Computed values

According to r2SCAN+rVV10 on rev-vdW-DF2 geometries, an ordered monolayer of the phosphonic acid C7H9O3P (R-PO(OH)2 → RPO3H* + ½ H2, R = benzyl) on bare Co(0001) surface (3.81 molecules per nm², 2 per cell) (remark: not checked against measurements) has an energy change per molecule on reaction of the gas with the uncoated surface (negative if energy is released) of -2.28 eV and a bare-surface work function Φ0 of 5.12 eV.